Simulation summary

| Compound | Space group | Functional | Calculated VBM–CBM gap [eV] |
|---|---|---|---|
| Tl3OI | No. 221 | revTPSS | 0.00 |
| CdAg2GeS2Te2 | No. 42 | optB88-vdW | 0.00 |
| Pt2RuSc3 | No. 12 | HISS | 0.00 |
| Al3B2As5 | Imm2 | DFT-LDA | 0.69 |